| formula | system | method | remark | upper edge of the ALD window within the scanned range of 50 to 400 °C [°C] |
|---|---|---|---|---|
| Ru thermal ALD on Ru(10-15) with Ru(DMBD)(CO)3 as the precursor and HCOOH as the co-reactant | doses: 10 Pa for 2 s then 100 Pa for 10 s, with 5 s purges, dmbd: 2,3-dimethylbutadiene | a mean-field microkinetic model on r²SCAN+rVV10//rev-vdW-DF2 (worse than guessing on published processes) | this model missed its lab check; every site acts as a step edge in the model; the model has no sink for the precursor's carbon, so any that stays limits growth; no sign that the precursor is stable | 400 |
| Rh(EtCp)(COD)/purge/N2O/purge recipe for thermal ALD of Rh on Rh(111) | doses: 10 Pa for 2 s then 100 Pa for 10 s, with 5 s purges, cod: 1,5-cyclooctadiene | a mean-field microkinetic model on optB88-vdW//rev-vdW-DF2 (worse than guessing on published processes) | this model missed its lab check; the model has no sink for the precursor's carbon, so any that stays limits growth; no sign that the precursor is stable | 400 |